DFT results

According to r2SCAN meta-GGA, SiGeC2 (P3m1) (at 4 GPa) has a hole eff. mass (directional harmonic avg.) of 0.558 mₑ.

According to PET-MAD-S 1.6 (machine-learned potential), In$_{5}$GaP$_{3}$Sb$_{3}$ (P3m1) (remark: without LO-TO splitting) has a highest phonon wavenumber at q = 0 (without LO–TO splitting) of 338 cm^-1.